Simulation summary

Crystal	Symmetry	Functional	Result
tetragonal Cu$_{2}$InGaS$_{4}$	I$\bar{4}$2m	DFT (PBEsol)	bulk modulus 82 GPa
tetragonal Ba$_{2}$HfO$_{4}$	I4/mmm	r2SCAN meta-GGA	lattice constant c 13.48 Å; density 7.390 g/cm³; mean distance to the nearest neighbour 2.247 Å; mean distance from Hf to its 6 nearest neighbours 2.083 Å
orthorhombic hafnium germanate	Cmmm	MS-B86bl	formation energy -2.40 eV per atom
triclinic Au$_{2}$InAlS$_{2}$Se$_{2}$	P1	MACE-MPA-0 (machine-learned potential)	bulk modulus 21 GPa
LaAgZn2	F-43m	HSE06 hybrid DFT	formation energy -0.26 eV per atom
orthorhombic Ca$_{3}$SiF$_{2}$	Cmcm	PBE0	volume 21.5 Å³ per atom
tetragonal AgH$_{4}$MoNO$_{4}$	I$\bar{4}$	r2SCAN+D3(BJ)	lowest optical phonon at the zone centre (negative if imaginary) -182.6 cm⁻¹
Sr3Sc2Ag2O5Se2	I4/mmm	r2SCAN+D3(BJ)	mean electronic relative permittivity 5.296; long-wavelength refractive index (mean over directions) 2.301